formula  system  functional  remark  result
SiCl* on Si-terminated IrSi(011) (axis setting b < a < c)  A = 1.57 nm²  rev-vdW-DF2  not checked against measurements  coverage-dependent average formation energy per adsorbate, θ = 7.6 nm⁻², relative to SiH4, HCl and H2 in the gas phase -1.71 eV; coverage-dependent average formation energy per adsorbate, θ = 10.2 nm⁻², relative to SiH4, HCl and H2 in the gas phase -1.44 eV
adsorbed layer of O atoms on Al/Sc-terminated Al3Sc(111)  A = 1.16 nm²  RPBE//rev-vdW-DF2  not checked against measurements; may be far too high, as forms that rebuild the surface were set aside  adlayer formation energy per adsorbate at 14.6/nm², with gas-phase O2 as the reference state -4.18 eV
CHC adsorbed on Co/Si-terminated CoSi2(110)  A = 1.21 nm²  RPBE//rev-vdW-DF2  not checked against measurements; lies above a mixture of thinner and denser layers in rev-vdW-DF2  mean reaction energy per adsorbate for forming the adlayer from CH4(g) and H2(g), at 7.4 nm⁻² 4.24 eV; mean reaction energy per adsorbate for forming the adlayer from CH4(g) and H2(g), at 8.2 nm⁻² 4.36 eV
layer of adsorbed CHC on Si-terminated TiSi(210) (lattice parameters b < c < a)  A = 0.97 nm²  optB88-vdW//rev-vdW-DF2  not checked against measurements; the surface itself rearranges; at best metastable in rev-vdW-DF2; lies above a mixture of thinner and denser layers in rev-vdW-DF2  mean reaction energy per adsorbate for forming the adlayer from CH4(g) and H2(g), at 8.2 nm⁻² 3.34 eV
SiCl-covered Si/Ti-terminated C54-TiSi2(131) (a < b < c setting)  A = 1.11 nm²  RPBE//rev-vdW-DF2  not checked against measurements  coverage-dependent average formation energy per adsorbate, θ = 3.6 nm⁻², relative to SiH4, HCl and H2 in the gas phase -1.15 eV; coverage-dependent average formation energy per adsorbate, θ = 5.4 nm⁻², relative to SiH4, HCl and H2 in the gas phase -1.00 eV; coverage-dependent average formation energy per adsorbate, θ = 7.2 nm⁻², relative to SiH4, HCl and H2 in the gas phase -0.85 eV; coverage-dependent average formation energy per adsorbate, θ = 9.0 nm⁻², relative to SiH4, HCl and H2 in the gas phase -0.66 eV; coverage-dependent average formation energy per adsorbate, θ = 10.0 nm⁻², relative to SiH4, HCl and H2 in the gas phase -0.50 eV
NbSi2(10-12)-Si surface carrying an atomic C adlayer  A = 1.53 nm²  rev-vdW-DF2  not checked against measurements; the surface itself rearranges; at best metastable in rev-vdW-DF2; lies above a mixture of thinner and denser layers in rev-vdW-DF2  mean reaction energy per adsorbate for forming the adlayer from CH4(g) and H2(g), at 7.8 nm⁻² 2.18 eV; mean reaction energy per adsorbate for forming the adlayer from CH4(g) and H2(g), at 9.1 nm⁻² 2.26 eV; mean reaction energy per adsorbate for forming the adlayer from CH4(g) and H2(g), at 9.8 nm⁻² 2.28 eV
(CH3)3CN adlayer/β-Mo2N(001) (Mo/N-terminated)  A = 1.08 nm²  r2SCAN+rVV10//rev-vdW-DF2  not checked against measurements  coverage-dependent average formation energy per adsorbate, θ = 0.9 nm⁻², relative to CH4, NH3 and H2 in the gas phase 1.72 eV; coverage-dependent average formation energy per adsorbate, θ = 1.9 nm⁻², relative to CH4, NH3 and H2 in the gas phase 1.74 eV; coverage-dependent average formation energy per adsorbate, θ = 2.8 nm⁻², relative to CH4, NH3 and H2 in the gas phase 2.04 eV; coverage-dependent average formation energy per adsorbate, θ = 3.7 nm⁻², relative to CH4, NH3 and H2 in the gas phase 2.10 eV
an adlayer of atomic F on Si-terminated Mo5Si3(110)  1.01 nm² cell  RPBE//rev-vdW-DF2  not checked against measurements; the surface itself rearranges; at best metastable in rev-vdW-DF2  adlayer formation energy per adsorbate at 15.9/nm², with gas-phase F2 as the reference state -3.19 eV
O adatom overlayer on Ir(111)  A = 1.03 nm²  rev-vdW-DF2  the surface itself rearranges  adlayer formation energy per adsorbate at 15.5/nm², with gas-phase O2 as the reference state -1.16 eV
H adatom overlayer on Co(0001)  A = 0.85 nm²  optB88-vdW//rev-vdW-DF2  not checked against measurements  adlayer formation energy per adsorbate at 1.2/nm², with gas-phase H2 as the reference state -0.51 eV; adlayer formation energy per adsorbate at 4.7/nm², with gas-phase H2 as the reference state -0.49 eV; adlayer formation energy per adsorbate at 7.1/nm², with gas-phase H2 as the reference state -0.49 eV; adlayer formation energy per adsorbate at 9.4/nm², with gas-phase H2 as the reference state -0.48 eV; adlayer formation energy per adsorbate at 11.8/nm², with gas-phase H2 as the reference state -0.46 eV; adlayer formation energy per adsorbate at 14.1/nm², with gas-phase H2 as the reference state -0.44 eV
Si-terminated hexagonal MoSi2(10-11) surface with a layer of adsorbed C atoms  A = 1.07 nm²  RPBE//rev-vdW-DF2  not checked against measurements; the surface itself rearranges; lies above a mixture of thinner and denser layers in rev-vdW-DF2  mean reaction energy per adsorbate for forming the adlayer from CH4(g) and H2(g), at 9.4 nm⁻² 2.58 eV
TaSi2(10-12)-Si surface carrying an atomic F adlayer  A = 1.53 nm²  RPBE//rev-vdW-DF2  not checked against measurements; the surface itself rearranges  adlayer formation energy per adsorbate at 9.8/nm², with gas-phase F2 as the reference state -3.63 eV; adlayer formation energy per adsorbate at 11.8/nm², with gas-phase F2 as the reference state -3.55 eV
Al adatom overlayer on Mo(110)  A = 1.12 nm²  r2SCAN+rVV10//rev-vdW-DF2  not checked against measurements; lies above a mixture of thinner and denser layers in rev-vdW-DF2  average formation energy per adsorbed species at 3.6 per square nanometre, referred to solid aluminum -0.79 eV; average formation energy per adsorbed species at 5.3 per square nanometre, referred to solid aluminum -0.83 eV; average formation energy per adsorbed species at 7.1 per square nanometre, referred to solid aluminum -0.88 eV; average formation energy per adsorbed species at 8.9 per square nanometre, referred to solid aluminum -0.90 eV
an adlayer of OH on Si/Ti-terminated Ti5Si3(0001)  1.44 nm² cell  rev-vdW-DF2  not checked against measurements; the program warned about an electronic state  mean reaction energy per adsorbate for forming the adlayer from H2O(g) and H2(g), at 0.7 nm⁻² -2.38 eV; mean reaction energy per adsorbate for forming the adlayer from H2O(g) and H2(g), at 2.8 nm⁻² -2.06 eV
adlayer of dmap on Si-terminated NiSi2(111)  1.15 nm² cell, dmap: 1-dimethylamino-2-propoxide  r2SCAN+rVV10//rev-vdW-DF2  not checked against measurements; the surface itself rearranges; a forced packing, past saturation  adsorbate formation energy, averaged over the adlayer at 6.1/nm², with respect to CH4(g), H2O(g), NH3(g) and H2(g) 5.37 eV
CH3O* on Ru(10-15)  A = 1.35 nm²  RPBE//rev-vdW-DF2  a forced packing, past saturation  coverage-dependent average formation energy per adsorbate, θ = 11.8 nm⁻², relative to CH4, H2O and H2 in the gas phase 2.12 eV
adlayer of Cp on Al/Co-terminated CoAl(110)  A = 0.91 nm²  r2SCAN+rVV10//rev-vdW-DF2  not checked against measurements; the energy of spin polarization is rev-vdW-DF2's; the slab's lower magnetic state isn't used  mean reaction energy per adsorbate for forming the adlayer from CH4(g) and H2(g), at 4.4 nm⁻² 5.61 eV
CH3O adsorbed on Ni/Si-terminated NiSi(111)  A = 1.16 nm²  r2SCAN+rVV10//rev-vdW-DF2  not checked against measurements; the surface itself rearranges  coverage-dependent average formation energy per adsorbate, θ = 8.6 nm⁻², relative to CH4, H2O and H2 in the gas phase 0.15 eV
an adlayer of OH on Ni-terminated δ-Ni2Si(100) (axes b < a < c)  1.05 nm² cell  optB88-vdW//rev-vdW-DF2  not checked against measurements; the surface itself rearranges  mean reaction energy per adsorbate for forming the adlayer from H2O(g) and H2(g), at 7.6 nm⁻² -0.59 eV; mean reaction energy per adsorbate for forming the adlayer from H2O(g) and H2(g), at 9.6 nm⁻² -0.52 eV; mean reaction energy per adsorbate for forming the adlayer from H2O(g) and H2(g), at 11.5 nm⁻² -0.47 eV; mean reaction energy per adsorbate for forming the adlayer from H2O(g) and H2(g), at 13.4 nm⁻² -0.28 eV
Mo3Si(110)-Si surface carrying an atomic O adlayer  A = 1.35 nm²  rev-vdW-DF2  not checked against measurements; the surface itself rearranges; lies above a mixture of thinner and denser layers in rev-vdW-DF2  adlayer formation energy per adsorbate at 17.7/nm², with gas-phase O2 as the reference state -3.00 eV
adsorbed layer of CH on Si-terminated MnP-type RhSi(011), indexed with b < a < c  A = 1.58 nm²  rev-vdW-DF2  not checked against measurements; the surface itself rearranges  mean reaction energy per adsorbate for forming the adlayer from CH4(g) and H2(g), at 12.0 nm⁻² 2.08 eV; mean reaction energy per adsorbate for forming the adlayer from CH4(g) and H2(g), at 12.6 nm⁻² 2.18 eV
an adlayer of atomic Al on Al-terminated RuAl(100)  1.07 nm² cell  rev-vdW-DF2  not checked against measurements  average formation energy per adsorbed species at 0.9 per square nanometre, referred to solid aluminum 0.77 eV; average formation energy per adsorbed species at 13.0 per square nanometre, referred to solid aluminum 0.03 eV
an adlayer of OH on Si-terminated ZrSi2(021) (axes c < a < b)  0.92 nm² cell  RPBE//rev-vdW-DF2  not checked against measurements; the surface itself rearranges; may be far too high, as forms that rebuild the surface were set aside  mean reaction energy per adsorbate for forming the adlayer from H2O(g) and H2(g), at 15.3 nm⁻² -0.66 eV; mean reaction energy per adsorbate for forming the adlayer from H2O(g) and H2(g), at 19.7 nm⁻² -0.44 eV
adlayer of RuCp on Ru/Si-terminated CsCl-type RuSi(110)  A = 1.7 nm²  optB88-vdW//rev-vdW-DF2  not checked against measurements  adsorbate formation energy averaged over the layer, 4.1 nm⁻², with chemical potentials set by Ru(s), CH4(g) and H2(g) 5.57 eV
Rh(211) surface with a 2,4-pentanedionate adlayer  1.78 nm² cell, acac: acetylacetonate  r2SCAN+rVV10//rev-vdW-DF2  not checked against measurements; the slab's lower magnetic state isn't used  coverage-dependent average formation energy per adsorbate, θ = 3.9 nm⁻², relative to CH4, H2O and H2 in the gas phase 5.03 eV
an adlayer of CN on Co/Si-terminated CoSi(100)  1.17 nm² cell  RPBE//rev-vdW-DF2  not checked against measurements  coverage-dependent average formation energy per adsorbate, θ = 0.9 nm⁻², relative to CH4, NH3 and H2 in the gas phase 2.73 eV; coverage-dependent average formation energy per adsorbate, θ = 5.1 nm⁻², relative to CH4, NH3 and H2 in the gas phase 2.94 eV; coverage-dependent average formation energy per adsorbate, θ = 6.8 nm⁻², relative to CH4, NH3 and H2 in the gas phase 3.02 eV
ethylcyclopentadienyl adlayer on the mixed Al/Ni-terminated NiAl(110) surface  A = 0.94 nm²  r2SCAN+rVV10//rev-vdW-DF2  not checked against measurements  mean reaction energy per adsorbate for forming the adlayer from CH4(g) and H2(g), at 1.1 nm⁻² 7.13 eV; mean reaction energy per adsorbate for forming the adlayer from CH4(g) and H2(g), at 2.1 nm⁻² 7.23 eV; mean reaction energy per adsorbate for forming the adlayer from CH4(g) and H2(g), at 3.2 nm⁻² 7.51 eV; mean reaction energy per adsorbate for forming the adlayer from CH4(g) and H2(g), at 4.3 nm⁻² 7.61 eV
CH3C adlayer on Al-terminated Al3Ti(110)  A = 1.4 nm²  r2SCAN+rVV10//rev-vdW-DF2  not checked against measurements; the surface itself rearranges  mean reaction energy per adsorbate for forming the adlayer from CH4(g) and H2(g), at 5.7 nm⁻² 2.35 eV; mean reaction energy per adsorbate for forming the adlayer from CH4(g) and H2(g), at 7.1 nm⁻² 2.40 eV
CH3C* on Si-terminated PtSi(011) (axis setting b < a < c)  A = 1.58 nm²  optB88-vdW//rev-vdW-DF2  not checked against measurements  mean reaction energy per adsorbate for forming the adlayer from CH4(g) and H2(g), at 0.6 nm⁻² 2.39 eV
adsorbed layer of O atoms on Si-terminated tetragonal WSi2(112)  A = 1.24 nm²  rev-vdW-DF2  not checked against measurements; the surface itself rearranges; may be far too high, as forms that rebuild the surface were set aside  adlayer formation energy per adsorbate at 12.1/nm², with gas-phase O2 as the reference state -3.74 eV; adlayer formation energy per adsorbate at 12.9/nm², with gas-phase O2 as the reference state -3.72 eV; adlayer formation energy per adsorbate at 14.5/nm², with gas-phase O2 as the reference state -3.67 eV; adlayer formation energy per adsorbate at 16.1/nm², with gas-phase O2 as the reference state -3.62 eV
BH* on Pt(111)  A = 1.29 nm²  rev-vdW-DF2  the surface itself rearranges; at best metastable in rev-vdW-DF2  mean reaction energy per adsorbate for forming the adlayer from BH3(g) and H2(g), at 21.8 nm⁻² -1.22 eV; mean reaction energy per adsorbate for forming the adlayer from BH3(g) and H2(g), at 22.5 nm⁻² -1.18 eV
adsorbed layer of I atoms on Hf/N-terminated HfN(100)  A = 1.03 nm²  optB88-vdW//rev-vdW-DF2  not checked against measurements; lies above a mixture of thinner and denser layers in rev-vdW-DF2; the program warned about an electronic state  adlayer formation energy per adsorbate at 6.8/nm², with gas-phase I2 as the reference state -2.18 eV